DFT results

Fe2ZnTe4 (No. 82), start: r²SCAN | G0W0@r²SCAN | G0W0 quasiparticle band gap (r2SCAN starting point): 0.93 eV | minimum spin-conserving direct band gap (r2SCAN+G0W0): 1.22 eV | spin splitting of the conduction band edge (r2SCAN+G0W0): 0.00 eV | exchange splitting of the valence band maximum from G₀W₀ on top of r²SCAN: 0.00 eV
GaTi2SiN5 (P21/c) | r2SCAN meta-GGA | E_form: -1.29 eV per atom
Ir3BSb (No. 11) | r²SCAN+rVV10 | density ρ: 15.20 g/cc | E_compound − E_competing phases: 148 meV per atom | energy of cohesion: 6.47 eV per atom | total density of states (TDOS) at EF: 0.51 per eV per atom
InScZnSe4 (No. 140) | r²SCAN+rVV10 | density ρ: 5.47 g/cc | E_compound − E_competing phases: 264 meV per atom | energy of cohesion: 3.69 eV per atom | total density of states (TDOS) at EF: 0.04 per eV per atom